Calculated properties

At the DFT (r2SCAN) level, an O atom (bonded to 3 In; to 4 In without the defect; 3.89 Å from the defect) at interstitial H (charge +1; as a hydroxyl; nearest metals Zn at 2.4 Å, In at 2.6 Å, In at 2.7 Å, In at 2.8 Å and Zn at 2.8 Å) in amorphous In-Zn oxide (In:Zn = 5:1) (remark: such values missed their lab check; a learned potential made the glass) shows a ¹⁷O QCC (C_Q) of 3.41 MHz and an EFG tensor asymmetry of 0.61.
At the DFT (r2SCAN) level, an O atom (bonded to 2 In and 2 Zn; 3.44 Å from the defect) at interstitial H (charge +1; as a hydroxyl; nearest metals Zn at 2.3 Å, Zn at 2.5 Å, In at 2.8 Å, In at 2.8 Å and In at 3.0 Å) in amorphous oxide of In and Zn in the atomic ratio 1:3 (remark: such values missed their lab check; a learned potential made the glass; includes a lasting rearrangement of the glass; the sign means little, as η is near 1) shows a ¹⁷O QCC (C_Q) of 1.42 MHz and an EFG tensor asymmetry of 0.95.
At the r²SCAN with semicore states level, an O atom (bonded to 3 Ga at 1.83 to 1.88 Å) in amorphous In-Ga oxide (In:Ga = 1:5) (defect-free, quenched sample 3) (remark: such values missed their lab check; a learned potential made the glass) shows a ¹⁷O QCC (C_Q) of 5.89 MHz.
According to LAK on r²SCAN geometries, an O atom (bonded to 2 In, 1 Ga and 1 Zn; to 1 In, 1 Ga and 1 Zn without the defect; 2.54 Å from the defect) at an O vacancy with one H 3.7 Å away (charge -1; as H on metal; the missing O was bonded to 1 In, 1 Ga and 1 Zn; the metals nearest to the vacant site are In at 2.2 Å, In at 2.6 Å, Ga at 3.3 Å, Zn at 3.6 Å and Ga at 3.8 Å) in amorphous In-Ga-Zn oxide (In:Ga:Zn = 2:1:1) (remark: such values missed their lab check; a learned potential made the glass; it may ionize in a larger cell; metals trap two of the electrons, and in HSE06 such forms are almost never as stable as charge +1; includes a lasting rearrangement of the glass) has a ¹⁷O QCC (C_Q) of -3.26 MHz.
According to DFT (r2SCAN), an O atom (bonded to 2 In and 1 Ga; to 2 In and 2 Ga without the defect; 2.44 Å from the defect) at an O vacancy holding two H (charge 0; as two H on metals; the missing O was bonded to 2 In and 2 Ga; nearest metals Ga at 2.2 Å, In at 2.3 Å, In at 2.4 Å, Ga at 2.5 Å and In at 3.4 Å) in amorphous oxide with a metal composition of In:Ga:Zn = 2:3:1 (remark: such values missed their lab check; a learned potential made the glass; the sign means little, as η is near 1) has a ¹⁷O QCC (C_Q) of -3.60 MHz and an EFG tensor asymmetry of 0.92.
At the r²SCAN with semicore states level, an O atom (bonded to 2 In and 2 Ga at 1.89 to 2.34 Å) in amorphous oxide of In and Ga in the atomic ratio 1:2 (defect-free, quenched sample 8) (remark: such values missed their lab check; a learned potential made the glass) shows a ¹⁷O QCC (C_Q) of -2.99 MHz.
According to HSE06 on r²SCAN geometries, an O atom (bonded to 2 In and 1 Ga; 3.86 Å from the defect) at an O vacancy (charge +2; the missing O was bonded to 3 In and 1 Ga; nearest metals In at 2.1 Å, In at 2.2 Å, In at 2.6 Å, Ga at 2.6 Å and In at 3.6 Å) in amorphous In-Ga oxide (In:Ga = 3:1) (remark: such values missed their lab check; a learned potential made the glass) has a ¹⁷O QCC (C_Q) of 5.43 MHz.
According to LAK on r²SCAN geometries, an O atom (bonded to 3 Ga; 3.16 Å from the defect) at an O vacancy holding two H (charge 0; as two H on metals; the missing O was bonded to 3 Ga; nearest metals Ga at 1.6 Å, Ga at 2.0 Å, Ga at 2.1 Å, Ga at 3.0 Å and Ga at 3.6 Å) in amorphous Ga2O3 (remark: such values missed their lab check; a learned potential made the glass) has a ¹⁷O QCC (C_Q) of 5.23 MHz.
According to HSE06 on r²SCAN geometries, an O atom (bonded to 1 Ga and 3 Zn; 2.70 Å from the defect) at interstitial H (charge -1; as a hydroxyl; nearest metals Zn at 2.4 Å, Zn at 2.6 Å, Zn at 2.6 Å, Zn at 2.6 Å and Zn at 2.7 Å) in amorphous oxide of Ga and Zn in the atomic ratio 1:2 (remark: such values missed their lab check; a learned potential made the glass; metals trap two of the electrons, and in HSE06 such forms are almost never as stable as charge +1; includes a lasting rearrangement of the glass) has a ¹⁷O QCC (C_Q) of -2.17 MHz.
At the HSE06 on r²SCAN geometries level, an O atom (bonded to 3 In and 1 Zn; 2.80 Å from the defect) at an O vacancy holding one H (charge +1; as H on metal; the missing O was bonded to 2 In and 2 Zn; nearest metals Zn at 1.8 Å, Zn at 2.0 Å, In at 2.1 Å, In at 3.0 Å and In at 3.7 Å) in amorphous oxide of In and Zn in the atomic ratio 2:1 (remark: such values missed their lab check; a learned potential made the glass; includes a lasting rearrangement of the glass; the sign means little, as η is near 1) shows a ¹⁷O QCC (C_Q) of 2.92 MHz.
According to DFT (r2SCAN), an O atom (bonded to 2 In and 1 Ga; 3.97 Å from the defect) at an O vacancy (charge +2; the missing O was bonded to 1 In, 1 Ga and 1 Zn; nearest metals In at 2.2 Å, Ga at 2.5 Å, Zn at 2.7 Å, Zn at 2.7 Å and In at 3.5 Å) in amorphous oxide with a metal composition of In:Ga:Zn = 3:2:1 (remark: such values missed their lab check; a learned potential made the glass) has a ¹⁷O QCC (C_Q) of 3.85 MHz and an EFG tensor asymmetry of 0.28.
At the r²SCAN with semicore states level, an O atom (bonded to 2 Ga and 2 Zn at 1.90 to 2.06 Å) in amorphous oxide of Ga and Zn in the atomic ratio 1:1 (defect-free, quenched sample 5) (remark: such values missed their lab check; a learned potential made the glass) shows a ¹⁷O QCC (C_Q) of -2.43 MHz.
At the LAK on r²SCAN geometries level, an O atom (bonded to 1 In, 1 Ga and 1 Zn; 3.38 Å from the defect) at interstitial H (charge -1; as a hydroxyl; nearest metals Ga at 2.4 Å, Ga at 2.6 Å, Ga at 2.6 Å, Zn at 2.7 Å and Zn at 2.8 Å) in amorphous oxide with a metal composition of In:Ga:Zn = 1:1:4 (remark: such values missed their lab check; a learned potential made the glass; it may ionize in a larger cell; metals trap two of the electrons, and in HSE06 such forms are almost never as stable as charge +1; includes a lasting rearrangement of the glass) shows a ¹⁷O QCC (C_Q) of 4.93 MHz.
According to LAK on r²SCAN geometries, an O atom (bonded to 4 In and 1 Ga at 2.22 to 2.39 Å) in amorphous oxide of In and Ga in the atomic ratio 2:1 (defect-free, quenched sample 7) (remark: such values missed their lab check; a learned potential made the glass) has a ¹⁷O QCC (C_Q) of 1.98 MHz.
According to LAK on r²SCAN geometries, an O atom (bonded to 4 Zn at 1.97 to 2.00 Å) in amorphous oxide of In and Zn in the atomic ratio 1:5 (defect-free, quenched sample 5) (remark: such values missed their lab check; a learned potential made the glass; the sign means little, as η is near 1) has a ¹⁷O QCC (C_Q) of 2.05 MHz.
At the DFT (r2SCAN) level, an O atom (bonded to 1 In, 1 Ga and 1 Zn; to 3 Ga without the defect; 2.73 Å from the defect) at interstitial H (charge -1; as H on metal; nearest metals Ga at 1.5 Å, Ga at 2.6 Å, Ga at 2.8 Å, Ga at 3.4 Å and Zn at 3.4 Å) in amorphous oxide with a metal composition of In:Ga:Zn = 1:2:1 (remark: such values missed their lab check; a learned potential made the glass; usually not the lowest form at this charge; includes a lasting rearrangement of the glass) shows a ¹⁷O QCC (C_Q) of -3.35 MHz and an EFG tensor asymmetry of 0.68.